DFT results

## monoclinic ZnSnSbAs (Cc)
r2SCAN + spin-orbit coupling results
remark: The undoped crystal's own electrons and holes change the coefficient by 10 μV/K or more up to 10¹⁸ per cm³ at 300 K, up to 10¹⁹ at 600 K and up to 10¹⁹ at 900 K, and the second set's often at heavier doping and lower temperature too. Those values, of which some even have their sign reversed, hang on the gap, and on giving electrons and holes the same relaxation time. r2SCAN usually makes a gap too narrow. HSE06 gives these bands a gap of 0.45 eV
intrinsic electrical conductivity divided by the relaxation time at 300 K: 0.090 ×10¹⁸ per Ω m s
intrinsic electrical conductivity divided by the relaxation time at 600 K: 0.52 ×10¹⁸ per Ω m s
intrinsic electrical conductivity divided by the relaxation time at 900 K: 1.4 ×10¹⁸ per Ω m s

## triclinic Sb8Se9S3 (P-1)
DFT-HSE06 results
electrical conductivity per relaxation time σ/τ of the undoped material in its most conductive direction at 900 K: 0.0031 ×10¹⁸ per Ω m s
second-largest eigenvalue of the σ/τ tensor at zero doping and 900 K: 0.00091 ×10¹⁸ per Ω m s
lowest principal conductivity over scattering time at 900 K without doping: 0.00025 ×10¹⁸ per Ω m s

## orthorhombic CuPtRhS4 (Imma)
r2SCAN + spin-orbit coupling results
remark: The undoped crystal's own electrons and holes change the coefficient by 10 μV/K or more up to 10¹⁹ per cm³ at 600 K and up to 10²⁰ at 900 K, and the second set's often at heavier doping and lower temperature too. Those values, of which some even have their sign reversed, hang on the gap, and on giving electrons and holes the same relaxation time. r2SCAN usually makes a gap too narrow. HSE06 gives these bands a gap of 1.32 eV
intrinsic electrical conductivity divided by the relaxation time at 600 K: 0.039 ×10¹⁸ per Ω m s
intrinsic electrical conductivity divided by the relaxation time at 900 K: 0.57 ×10¹⁸ per Ω m s

## monoclinic In6Se7 (P2_1/m)
r2SCAN + spin-orbit coupling results
remark: The undoped crystal's own electrons and holes change the coefficient by 10 μV/K or more up to 10¹⁹ per cm³ at 300 K, up to 10¹⁹ at 600 K and up to 10²⁰ at 900 K, and the second set's often at heavier doping and lower temperature too. Those values, of which some even have their sign reversed, hang on the gap, and on giving electrons and holes the same relaxation time. r2SCAN usually makes a gap too narrow. HSE06 gives these bands a gap of 0.30 eV
intrinsic electrical conductivity divided by the relaxation time at 300 K: 0.23 ×10¹⁸ per Ω m s
intrinsic electrical conductivity divided by the relaxation time at 600 K: 1.1 ×10¹⁸ per Ω m s
intrinsic electrical conductivity divided by the relaxation time at 900 K: 2.6 ×10¹⁸ per Ω m s